First-principles data

According to MACE-MPA-0+D3(BJ) (machine-learned potential), neutral Li in an interstitial position in ordered Mg₀.₅Zn₁.₅SiO₄ in C2, monoclinic (28-atom host supercell, chemical potentials taken from the elemental phases) has a formation energy E_f of -0.26 eV.
At the DFT (PBEsol) level, the (001) surface of Li₂O in P4₂/mnm, tetragonal (12.2 Å thin film) shows a calculated minimum direct energy gap of 3.195 eV.
According to MACE-MPA-0 (machine-learned potential), CuGaSTe in Cc has a mean atomic volume of 23.5 Å³ per atom.
According to DFT (r2SCAN), Ti₂NbVPt₁₂ in I4/mmm, tetragonal has a mean atomic volume of 15.2 Å³ per atom.
According to DFT (LDA), a neutral O vacancy (site 3 of 3) in keatite (SiO2) in P43212 (36-atom cell, O-rich) (remark: doubtful: it includes the strain energy of another functional's geometry) has a formation energy E_f of 5.57 eV.
At the HISS+SOC level, CaHgAs in C2/m, monoclinic shows a calculated band gap Eg of 0.68 eV.
At the DFT (PBEsol) level, ordered Sr₂CaSn₀.₅Ge₀.₅Te₄ in C2/m, monoclinic (remark: doubtful) shows a me* of 0.39 m₀.
According to PBEsol+SOC, Y₃MnAlS₇ in P6₃, hexagonal (remark: not the ground state) has a maximum site-projected spin moment of 4.157 Bohr magnetons and a maximum absolute local orbital moment of 0.005 Bohr magnetons.
At the hybrid DFT (HSE06) level, Sr₆Co₂C₆P₅N in Pm, monoclinic shows a mean atomic volume of 21.8 Å³ per atom.
At the DFT (PBEsol) level, a neutral Ba vacancy (12-fold site) in Ba₂SrMg in P4mm, tetragonal (32-atom host supercell, chemical potentials taken from the elemental phases) shows a formation energy E_f of 0.85 eV.
At the hybrid DFT (HSE06) level, a neutral Ca vacancy (10-fold site) in Ca4Cu in P-1 (30-atom cell, Cu-rich) (remark: doubtful: it includes the strain energy of another functional's geometry) shows a formation energy E_f of 0.62 eV.
According to rev-vdW-DF2, the (112̄0) surface of ordered Hf₂CSi₀.₅Ge₀.₅ in P6̄m2, hexagonal (8.1 Å thin film) has a work function φ of 3.59 eV.
According to r2SCAN+rVV10, As substituting for S (4-fold site) in BaCo2S3 in Cmcm (1 in 12) has a density of electronic states g(E) within roughly 0.4 eV on either side of the Fermi level of 0.547 states/eV per atom, a near-EF spin polarization of -14.62 %, a total magnetic moment per cell of 12.84 Bohr magnetons and a maximum site-projected spin moment of 1.405 Bohr magnetons.
According to hybrid DFT (HSE06), substitutional Sc on the Hf site (site 2 of 2) in Hf₃Ta₄C₇ in P1̄, triclinic (sublattice concentration 1/6) (remark: doubtful: it includes the strain energy of another functional's geometry) has a substitution energy of 0.13 eV.
According to BEEF-vdW, substitutional Sc on the Mg site in Ca₂MgCu₄ in I4/mcm, tetragonal (sublattice concentration 1/4) has a substitution energy of -0.04 eV.
According to DFT (r2SCAN), substitutional Sn on the Sb site in FrNa₂SbS₄ in I4̄2m, tetragonal (sublattice concentration 1/4) has a substitution energy of 0.65 eV.